Q: What does HSE06 give for EuAg2Si2 (I4/mmm)?
A: The lowest optical phonon at the zone centre (negative if imaginary) is 95.03 cm⁻¹.

Task: estimate the r2SCAN+D3(BJ) result for CO2 (C2) (-2% biaxial strain in the (001) plane).
Answer: mean electronic relative permittivity 2.702 and long-wavelength refractive index (mean over directions) 1.644
As measured, unstrained CO2 (solid, Pa-3) has a refractive index of 1.41 (at 589 nm).

Q: What does HSE06 give for tetragonal MgMnP (P4/nmm, tetragonal) (remark: doubtful; without LO-TO splitting)?
A: The highest zone-center phonon is 335 cm⁻¹.

Q: What does r2SCAN give for rhombohedral CsCu2BiCl6 (R-3, rhombohedral) (under 0.5 GPa pressure)?
A: The volume is 32 Å³ per atom.

Q: What does SCAN+rVV10 give for tetragonal KRbRuS2Cl4 (I-4m2, tetragonal)?
A: The electron effective mass is 0.99 electron masses.

Task: estimate the PBEsol+SOC result for Ca2GdO3 (P-3m1) (remark: not the ground state).
Answer: magnetic moment 1.1 μB per atom

Q: What does rev-vdW-DF2 give for triclinic Hg2PI2 (P-1, triclinic) (remark: doubtful: it includes the strain energy of another functional's geometry)?
A: The formation energy is -0.3 eV per atom.

Task: estimate the PET-MAD-S 1.6 (machine-learned potential) result for triclinic Cs2RbK3TeS2Se3 (P1, triclinic).
Answer: formation energy -1.1 eV per atom